Computed values

1. Cu2HfIn (space group Fm-3m): DFT-r2SCAN ΔHf -0.21 eV per atom